Q: What does DFT-HSE06 give for Li on Al's site next to S on N's site in wurtzite AlN (P63mc) (charge +2, spin 3/2, about C3v symmetry, nucleus: N with 3 Al at 1.90 to 1.94 Å and 1 Li at 2.05 Å, with the most spin, mean of 3 alike) (remark: the ground state is unsure)?
A: The ¹⁴N A-tensor eigenvalue of smallest magnitude is -4.44 MHz, the principal component of A(¹⁴N) with the second-largest magnitude is -4.54 MHz, the ¹⁴N HFC tensor principal value of greatest magnitude is 31.1 MHz and the core spin-polarisation contribution to the ¹⁴N Fermi contact term is -11.8 MHz.

Task: estimate the DFT-HSE06 result for a cadmium atom occupying a gallium lattice site complexed with a fluorine atom occupying a nitrogen lattice site in gallium nitride (charge 0, spin 1/2, about C1 symmetry, nucleus: N with 3 Ga at 1.89 to 1.91 Å and 1 Cd at 2.16 Å, 3.82 Å from the atom with the most spin) (remark: this charge is never the stable one).
Answer: ¹⁴N A-tensor eigenvalue of smallest magnitude 10.8 MHz, principal component of A(¹⁴N) with the second-largest magnitude 10.9 MHz, ¹⁴N HFC tensor principal value of greatest magnitude 16.1 MHz and core spin-polarisation contribution to the ¹⁴N Fermi contact term -1.53 MHz

Task: estimate the DFT-HSE06 result for a magnesium atom occupying a boron lattice site complexed with a nitrogen vacancy in c-boron nitride (charge -1, spin 1/2, about Cs symmetry, nucleus: N with 4 B at 1.54 to 1.59 Å, 4.12 Å from the atom with the most spin, mean of 2 alike).
Answer: ¹⁴N A-tensor eigenvalue of smallest magnitude 6.99 MHz, principal component of A(¹⁴N) with the second-largest magnitude 7.04 MHz, ¹⁴N HFC tensor principal value of greatest magnitude 10.1 MHz and core spin-polarisation contribution to the ¹⁴N Fermi contact term -0.71 MHz

Task: estimate the DFT-HSE06 result for N on O's site next to Y on Zr's site in monoclinic ZrO2 (P21/c) (charge -1, spin 1/2, on the O site with 4 Zr at a mean 2.21 Å, about C1 symmetry, nucleus: N with 3 Zr at 2.17 to 2.25 Å and 1 Y at 2.46 Å, part of the defect and with the most spin) (remark: this charge is never the stable one).
Answer: ¹⁴N A-tensor eigenvalue of smallest magnitude -19.6 MHz, principal component of A(¹⁴N) with the second-largest magnitude -20.2 MHz, ¹⁴N HFC tensor principal value of greatest magnitude 88.6 MHz and core spin-polarisation contribution to the ¹⁴N Fermi contact term -36.9 MHz